DFT results

- hydroxylated α-cristobalite SiO<sub>2</sub>(101) with 4.9 single silanols per nm², reaction O-Ni(iPr-amd)* + N2H4 → O-Ni(NHNH2)* + HiPr-amd (co-reactant's ligand exchange; following O-H* + Ni(iPr-amd)2 → O-Ni(iPr-amd)* + HiPr-amd; the grafted Ni is bonded to one O and one OH of the surface; iPr-amd = N,N'-diisopropylacetamidinato), periodic surface cell, 1.63 nm²: r²SCAN+rVV10 (remark: the reference surface isn't in its lowest form; the reference surface relaxed to a lower form; the surface rearranged as it relaxed) d(H–N) at the TS (bond formed) 1.29 Å, d(Ni–N) at the TS (bond formed) 1.84 Å, R(N-H) in the transition-state geometry, bond broken 1.28 Å, TS bond length of the shorter of the two Ni–N bonds that are cleaved 1.91 Å, R(Ni-N) in the transition-state geometry, longer of the two bonds broken 2.94 Å, minimum possible magnitude of the imaginary frequency at the saddle point 1022 cm-1